DFT results

H2O* → OH* + H* on Ru(0001) with 1.9 chd per nm², 1.59 nm² cell, chd: 1,3-cyclohexadiene by r2SCAN+rVV10//rev-vdW-DF2 (remark: the same calculation in rev-vdW-DF2 missed its lab check on clean surfaces' barriers; the clean surface's cell may differ in width) -> ΔE_a,app (covered − clean), with gas-phase reference states -0.13 eV